{"formula": "La₃TeO₉B", "sg": "#173", "xc": "DFT-r2SCAN", "shear modulus [GPa]": 48.1, "Young's modulus [GPa]": 126, "Poisson ratio": 0.31, "density [g/cm³]": 5.91, "hydrostatic bulk modulus [GPa]": 112, "universal anisotropy index": 0.06}
{"formula": "Sc₃La₅", "sg": "#65", "xc": "DFT-r2SCAN", "shear modulus [GPa]": 17.5, "Young's modulus [GPa]": 44.5, "Poisson ratio": 0.27, "density [g/cm³]": 5.36, "hydrostatic bulk modulus [GPa]": 31.8, "universal anisotropy index": 2.4}
{"formula": "SrPt", "sg": "Cmcm", "xc": "DFT-r2SCAN", "shear modulus [GPa]": 25.5, "Young's modulus [GPa]": 66.3, "Poisson ratio": 0.30, "density [g/cm³]": 8.88, "hydrostatic bulk modulus [GPa]": 53.6, "universal anisotropy index": 0.26}
{"formula": "copper cobalt sulfide", "sg": "#227", "lab value": "density 4.84 g/cm³ (carrollite)", "xc": "DFT-r2SCAN", "shear modulus [GPa]": 47.2, "Young's modulus [GPa]": 126, "Poisson ratio": 0.33, "density [g/cm³]": 4.91, "hydrostatic bulk modulus [GPa]": 124, "universal anisotropy index": 0.05}